DFT results

Task: estimate the r2SCAN+rVV10 result for InAlSe2 (P-1).
Answer: E_f -0.8 eV per atom

Q: What does r2SCAN meta-GGA give for Fe2MnSi (Fm-3m)?
A: The E_f is -0.2 eV per atom.